Calculations on monoclinic P21/c HfO2 co-doped with Sc (6.25%) and P (6.25%) on the cation sublattice (stress-free, one quasi-random Hf28Sc2P2O64 cell) with r²SCAN+rVV10 yield a mean Born effective charge of Sc of 3.93 e, a mean Born effective charge of Hf of 5.10 e, a mean Born effective charge of P of 4.07 e and a mean Born effective charge of O of -2.48 e.